We ran GGA-PBEsol on ThZr2O6 [C2/m] and found that its mean electron mass is 1.49 m_e. When tetragonal barium peroxide [I4/mmm] (ε_biax = -1% in the (110) plane) is calculated with GGA-PBE, the lowest optical phonon at the zone centre (negative if imaginary) is 116.6 cm⁻¹, the mean electronic relative permittivity is 3.549 and the long-wavelength refractive index (mean over directions) is 1.884. In the lab, unstrained BaO2 (I4/mmm) shows a refractive index of 1.85 (at 589 nm, greatest principal value).